DFT results

cubic AuGaLaSr (space group F-43m) was studied in PET-OMat-S (machine-learned potential), where its longitudinal speed of sound in a polycrystal equals 3.152 km/s, its transverse speed of sound in a polycrystal equals 1.588 km/s and its elastic Debye temperature equals 174.8 K.

Within PBEsol, monoclinic Cd3Mg2S2Se3 (space group Cm) is found to have a longitudinal speed of sound in a polycrystal of 4.114 km/s, a transverse speed of sound in a polycrystal of 1.909 km/s and an elastic Debye temperature of 216.6 K.

Within HISS, orthorhombic Al4AsP2Sb (space group Pmm2) is found to have a longitudinal speed of sound in a polycrystal of 6.583 km/s, a transverse speed of sound in a polycrystal of 3.773 km/s and an elastic Debye temperature of 439.8 K.

monoclinic Cd4SSe3Te2Zn2 (space group C2) was studied in PBEsol, where its longitudinal speed of sound in a polycrystal equals 3.708 km/s, its transverse speed of sound in a polycrystal equals 1.802 km/s and its elastic Debye temperature equals 200.0 K.